DFT results

## amorphous In-Zn oxide (In:Zn = 1:1), O atom (bonded to 3 In; 2.45 Å from the defect) at interstitial H (charge -1; as a hydroxyl; nearest metals In at 2.6 Å, In at 2.7 Å, In at 3.2 Å, In at 3.2 Å and In at 3.4 Å)
LAK on r2SCAN geometries results
remark: such values missed their lab check; a learned potential made the glass; it may ionize in a larger cell; metals trap two of the electrons, and in HSE06 such forms are almost never as stable as charge +1
¹⁷O quadrupole coupling constant (C_Q): -3.13 MHz

## CCHCHCHCC(a) → CCHCHCHC(a) + C(a) on the platinum (111) surface
harmonic transition-state theory on r2SCAN+rVV10//rev-vdW-DF2 results
remark: the same calculation in rev-vdW-DF2 missed its lab check on barriers
log₁₀ of the forward rate constant kf (s⁻¹) at 200 °C: 1.2
log₁₀ of the forward rate constant kf (s⁻¹) at 300 °C: 3.3
log₁₀ of the forward rate constant kf (s⁻¹) at 400 °C: 4.7
log10 of the reverse rate constant in s⁻¹ at 300 °C, per site at unit coverages: -2.7

## substitutional Zn on an Al site near the amorphous Al2O3/amorphous InGa3Zn2O8 interface, 2.0 Å into the amorphous Al2O3 from interface 2, at a site bonded to 4 O
HSE results
remark: one site in one model
integrated spin density in charge state +1: 0.00 Bohr magnetons
shortest bond length of the Zn atom, to O, charge state +1: 1.876 Å
IAO atomic charge of Zn for the defect in charge state +1: 1.56 e

## 4H-silicon carbide, Be-O pair (Be_Si–O_i), in its lowest form at each charge
HSE results
remark: not checked against measurements
trace of the relaxation volume tensor for q = -2, EF at the VBM: 7.7 Å3
relaxation volume of the defect with charge -2, electron chemical potential at the CBM: 7.0 Å3
gradient of formation energy against tensile biaxial strain, (001) plane, charge -2, p-type limit (EF at VBM): -13 meV/%
lowest slope of formation energy vs. tensile strain among defect orientations, uniaxial stress along [100], charge -2, Fermi level at the valence band maximum: -21 meV/%
maximum strain derivative of the defect formation energy over orientations, uniaxial tension along [100], charge state -2, Fermi level at the VBM: 28 meV/%

## amorphous In-Ga-Zn oxide (In:Ga:Zn = 1:4:1), Ga atom (bonded to 4 O; to 5 O without the defect; 2.95 Å from the defect) at an O vacancy (charge 0; the missing O was bonded to 2 Ga; nearest metals Ga at 1.7 Å, Ga at 1.7 Å, Zn at 2.7 Å, Ga at 2.9 Å and Zn at 3.1 Å)
r²SCAN results
remark: such values missed their lab check; a learned potential made the glass
⁷¹Ga quadrupolar coupling constant C_Q: -29.4 MHz
electric field gradient asymmetry parameter: 0.88

## 2H-molybdenum disulphide [P6_3/mmc, no. 194], Ti-vacancy pair (TiMo–VS), 2H polytype, at the measured lattice, charge 0
r²SCAN results
remark: such values missed their lab check, which had only other elements; the ground state's spin is unsure
initial-state S 2p core-level shift ΔEB with respect to the perfect crystal for the atom at 2.3 Å from the defect centre: -0.02 eV
initial-state EB(defective) − EB(pristine) for S 2p, averaged over 2 atoms 2.5 Å from the defect center: -0.49 eV
initial-state EB(defective) − EB(pristine) for Mo 3d, averaged over 2 atoms 2.6 Å from the defect center: -0.24 eV
mean S 2p BE shift vs. defect-free bulk in the initial-state approximation (2 atoms 3.4 Å from the defect centre, lower-valued of 2 groups at this distance): -0.42 eV
initial-state S 2p core-level binding energy shift relative to the pristine crystal, averaged over 2 atoms at 3.4 Å from the defect center (higher value of 2 inequivalent site types at that distance): -0.08 eV
initial-state EB(defective) − EB(pristine) for Mo 3d, averaged over 2 atoms 3.4 Å from the defect center: -0.14 eV

## α-aluminum oxide [R-3c, no. 167], Mg-Si pair (MgAl–SiAl), charge -1, spin 1/2, about C1 symmetry, nucleus: O with 3 Al at 1.79 to 1.92 Å, 2.35 Å from the atom with the most spin
HSE results
remark: this charge is never the stable one
spin-up minus spin-down p occupation in the atom's PAW sphere: 0.060 electrons

## amorphous ternary oxide containing indium and gallium in a mole ratio of 2 to 1, In atom (bonded to 6 O at 2.11 to 2.22 Å), defect-free, quenched sample 3
LAK on r2SCAN geometries results
remark: such values missed their lab check, which had only other elements; a learned potential made the glass
indium-115 quadrupolar coupling C_Q: 120 MHz